Ag6Au12Sb in R-3 was studied in DFT (r2SCAN), where its states at Fermi level with spin-orbit coupling equals 0.29 per eV per atom.
Sb4SiTe7 in P-3m1 was studied in r2SCAN+rVV10, where its states at Fermi level with spin-orbit coupling equals 0.006 per eV per atom.